| Crystal | Symmetry | Case | Functional | V/N [Å³/atom] |
|---|---|---|---|---|
| tetragonal Rb₂TeCl₄Br₂ | I4/mmm | -1.6% uniaxial strain parallel to [110] | r²SCAN | 31.9 |